Calculated properties

When Ni3U3Sb4 in I-43d is calculated with r2SCAN+rVV10, the volume per atom is 20.7 Å^3/atom.
When SnSe in Immm is calculated with r²SCAN, the formation energy per atom is -0.29 eV atom⁻¹. Experimentally, SnSe (Pnma) has a formation enthalpy of -92 kJ/mol (298 K).